First-principles data

We ran ωB97M-V//ωB97X-D3(BJ) on the process NH₂Br(g) + e⁻ → NH₂(g) + Br⁺(g) + 2e⁻ (remark: not checked against measurements) and found that its thermochemical threshold Eth(0 K) is 13.81 eV.

When the gas-phase dissociative ionization e⁻ + In(MeCp)Me → InMe + MeCp⁺ + 2 e⁻ is calculated with PBE0-D3(BJ)//ωB97X-D3(BJ) (remark: not checked against measurements; a ground state's spin is unsure), the thermochemical threshold Eth(0 K) is 9.02 eV.